Computed values

Calculations on a surface O atom (bonded to Si, and to W of the adsorbate; 0.5 Å below the adsorbate-free surface's top heavy atom; one of 2 alike) beside the adsorbed product of the step O-H* + O-WCl5* → (O)2WCl4* + HCl (earlier: WCl6 binds at O-H and loses Cl as HCl) on amorphous SiO2 surface at a coverage of 4.1 OH per nm² (coverage 0.69 × 10¹⁴ cm⁻²) with r2SCAN+rVV10 (remark: one small patch, and a learned potential made the glass; the surface is metastable, as it has a lower form; the product may have lower forms) yield a bond length O-Si of 1.64 Å and a bond length O-W (to the adsorbate) of 1.89 Å.